Simulation summary

formula & system & method & minimum interatomic distance between C of the adsorbed molecule and Ru of the substrate surface [Å] & height of the precursor Hf atom above the topmost heavy atom of the undisturbed layer [Å] & sum of the Bader net atomic charges over the adsorbed molecule [e] \\
\hline
bare (0001) face of ruthenium & (cyclopentadienyl)tris(dimethylamido)hafnium adsorbed on a full inhibitor layer of benzenethiol (bound by PhSH → C6H5* + S* + ½ H2; 1.9 per nm²), less one molecule per cell,, lateral cell area: 1.57 nm² & r²SCAN+rVV10 & 2.14 & 2.1 & -0.21 \\